DFT results

Compound	Symmetry	System	Method	Remark	Result	experimental value
cubic Fe2CoO4	No. 227	substitutional nickel impurity at the iron site, 12.5% Ni	DFT (PBE)	doubtful	lattice parameter a 8.152 Å; average distance from the impurity site to the 6 nearest atoms 2.010 Å; change in cell volume per atom 0.551 %	-
hexagonal AlNbTiC	No. 187	-	WC	-	density of states N(E) averaged over approximately E_F ± 0.4 eV 0.344 states/eV per atom	-
cubic Zr4C3N	No. 221	-	DFT (PBEsol)	-	D_calc 6.894 g/cm^3; average nearest-neighbor distance 2.320 Å; lattice parameter a 4.641 Å; avg. distance from N to its 6 NNs 2.320 Å; avg. distance from C to its 6 NNs 2.320 Å	-
trigonal YAlO3	No. 156	-	DFT-LDA	-	formation energy -3.42 eV per atom	YAlO3 (perovskite, Pnma): formation enthalpy -1813.4 kJ/mol, or -3.7589 eV/atom (298 K)
tetragonal Ni2YSi2	No. 139	-	SevenNet-0 (machine-learned potential)	-	formation energy -0.87 eV per atom	-
hexagonal BN	No. 187	neutral nitrogen monovacancy (site 2 of 2), 36-atom cell, B-rich	DFT-LDA	doubtful: it includes the strain energy of another functional's geometry	E_f 5.40 eV	-
orthorhombic Ni2CoMn	No. 47	-	MEAM (force field)	not the ground state	mean atomic volume 11.3 Å³ per atom	-
rhombohedral NiCoSi4	No. 166	neutral nickel antisite on the silicon site (4-fold site), 24-atom cell	DFT (PBE)	-	mean outward relaxation of the nearest neighbours around the defect 0.069 Å; largest displacement magnitude among host-lattice atoms 0.071 Å	-
tetragonal PdCoFe2	No. 123	-	SevenNet-0 (machine-learned potential)	-	minimum optical phonon frequency ω_min at the Γ point (imaginary modes negative) 100.4 cm⁻¹	-
zinc blende GaP	No. 216	neutral gallium antisite on the phosphorus site, 32-atom cell, Ga-rich	DFT (PBEsol)	-	E_f 1.87 eV	-
cubic PtK2Br6	No. 225	-	DFT-LDA	-	calculated electronic band gap 0.69 eV	-
rhombohedral ordered Ge0.2Si0.8	No. 160	neutral silicon monovacancy (site 5 of 8), 30-atom cell, Si-rich	SevenNet-0 (machine-learned potential)	-	E_f 2.34 eV	-